Computed values

ScInN2 [C2/c], neutral Sc-on-In antisite, 32-atom cell by HSE06 → calculated widest DOS gap near the Fermi level E$_F$ 2.643 eV, calculated energy gap between occupied and unoccupied states 2.643 eV
Ga$_3$AlBAs$_5$ [Cm], gallium-site iron (Fe$_{\mathrm{Ga}}$) (site 2 of 3), 1 out of 15 by sX-LDA (remark: doubtful) → calculated widest DOS gap near the Fermi level E$_F$ 1.157 eV, calculated energy gap between occupied and unoccupied states 0.286 eV
MgZn$_3$SSe$_3$ [P3m1] by HSE06 → calculated widest DOS gap near the Fermi level E$_F$ 2.743 eV, calculated energy gap between occupied and unoccupied states 2.743 eV
2H-BaNiO3 [P63/mmc], Re substituting for Ni, 1 in 6 by HSE06 → calculated widest DOS gap near the Fermi level E$_F$ 1.749 eV, calculated energy gap between occupied and unoccupied states 0.000 eV, total magnetic moment per cell 3 μ_B, largest atomic spin magnetic moment 1.385 μ_B
HgZn$_2$S$_2$Te [P3m1] by PBEsol0 → calculated widest DOS gap near the Fermi level E$_F$ 0.689 eV, calculated energy gap between occupied and unoccupied states 0.689 eV
InGa$_6$AlN$_8$ [P3m1] by HSE06 → calculated widest DOS gap near the Fermi level E$_F$ 2.091 eV, calculated energy gap between occupied and unoccupied states 2.091 eV
Ca$_2$Sn$_3$O$_8$ [C2/m] by HSE06 → calculated widest DOS gap near the Fermi level E$_F$ 4.372 eV, calculated energy gap between occupied and unoccupied states 4.372 eV
Li$_7$TaO$_6$ [R3] by HSE12+SOC → calculated widest DOS gap near the Fermi level E$_F$ 6.686 eV, calculated energy gap between occupied and unoccupied states 6.686 eV
NaCd$_2$InS$_4$ [I-42m], neutral antisite indium on the sodium sublattice (In$_{\mathrm{Na}}$), 32 atoms per supercell by HISS → calculated widest DOS gap near the Fermi level E$_F$ 1.699 eV, calculated energy gap between occupied and unoccupied states 0.661 eV
cinnabar-type CdTe [P3121], Zn substituting for Cd, 1 in 12 by HSE06 → calculated widest DOS gap near the Fermi level E$_F$ 0.902 eV, calculated energy gap between occupied and unoccupied states 0.902 eV; vs lab value: undoped CdTe (cubic, F-43m): band gap = 1.44 eV (direct)
AsNbO4 [P-1], Si substituting for As, 1 in 6 by DSH → calculated widest DOS gap near the Fermi level E$_F$ 3.061 eV, calculated energy gap between occupied and unoccupied states 3.061 eV, total magnetic moment per cell 1 μ_B, largest atomic spin magnetic moment 0.126 μ_B
AgRhGeS$_4$ [Imma], neutral antisite sulfur on the germanium sublattice (S$_{\mathrm{Ge}}$), 28 atoms per supercell by DD-r2SCANH → calculated widest DOS gap near the Fermi level E$_F$ 1.033 eV, calculated energy gap between occupied and unoccupied states 1.033 eV
monoclinic InVO$_4$ [C2/m], indium-site thallium (Tl$_{\mathrm{In}}$) (site 1 of 2), 1 out of 4 by evGW@r2SCAN → calculated widest DOS gap near the Fermi level E$_F$ 5.230 eV, calculated energy gap between occupied and unoccupied states 5.230 eV
MgZn$_2$S$_3$ [Pmn2$_1$], sulfur-site phosphorus (P$_{\mathrm{S}}$) (next to 1 Mg and 3 Zn), 1 out of 12 by LDA (remark: doubtful: the moment doesn't fit the electron count, so bands are partly filled on this k-mesh) → calculated widest DOS gap near the Fermi level E$_F$ 1.902 eV, calculated energy gap between occupied and unoccupied states 0.000 eV
TeO2 [P212121], Ni substituting for Te, 25% Ni by evGW@r2SCAN → calculated widest DOS gap near the Fermi level E$_F$ 2.522 eV, calculated energy gap between occupied and unoccupied states 2.522 eV; vs lab value: undoped TeO2 (α, P41212): optical gap = 3.75 eV
Zn$_2$Sn$_2$AsSb$_3$ [C2], tin-site lead (Pb$_{\mathrm{Sn}}$), 1 out of 8 by HSE06 (remark: doubtful: the k-points may have missed a band edge, or a crossing of bands) → calculated widest DOS gap near the Fermi level E$_F$ 0.313 eV, calculated energy gap between occupied and unoccupied states 0.313 eV
Cd$_2$HgSeTe$_2$ [Cmc2$_1$], selenium-site phosphorus (P$_{\mathrm{Se}}$), 1 out of 6 by HSE06 → calculated widest DOS gap near the Fermi level E$_F$ 0.944 eV, calculated energy gap between occupied and unoccupied states 0.000 eV
BaO$_6$Cl$_2$ [Fdd2], oxygen-site sulfur (S$_{\mathrm{O}}$) (site 2 of 3), 1 out of 24 by optB88-vdW → calculated widest DOS gap near the Fermi level E$_F$ 3.416 eV, calculated energy gap between occupied and unoccupied states 3.416 eV
Mg7CdGe4O16 [Cmm2], close pair by HSE06 → calculated widest DOS gap near the Fermi level E$_F$ 4.458 eV, calculated energy gap between occupied and unoccupied states 4.458 eV, defect pairing energy (negative when pairing is favourable) -0.082 eV
Rb$_2$ZrF$_6$ [P-3m1], fluorine-site sulfur (S$_{\mathrm{F}}$), 1 out of 18 by HSE06 → calculated widest DOS gap near the Fermi level E$_F$ 3.500 eV, calculated energy gap between occupied and unoccupied states 2.170 eV, total magnetic moment per cell 1 μ_B, largest atomic spin magnetic moment 0.724 μ_B
SbTeCl, neutral antimony vacancy (V$_{\mathrm{Sb}}$) in a sheet, 36 atoms per supercell by LAK → calculated widest DOS gap near the Fermi level E$_F$ 1.065 eV, calculated energy gap between occupied and unoccupied states 0.355 eV
FrNa2Cu3P2 [R-3m], neutral P vacancy, 32-atom cell by HSE06 → calculated widest DOS gap near the Fermi level E$_F$ 1.215 eV, calculated energy gap between occupied and unoccupied states 0.000 eV
Rb$_2$ScAgF$_6$ [Fm-3m] by HSE06 → calculated widest DOS gap near the Fermi level E$_F$ 5.160 eV, calculated energy gap between occupied and unoccupied states 5.160 eV
ordered Si$_{0.5}$Ge$_{0.2}$Sn$_{0.3}$ [Imm2], germanium-site phosphorus (P$_{\mathrm{Ge}}$) (next to 4 Sn), 1 out of 6 by HSE06 → calculated widest DOS gap near the Fermi level E$_F$ 0.593 eV, calculated energy gap between occupied and unoccupied states 0.000 eV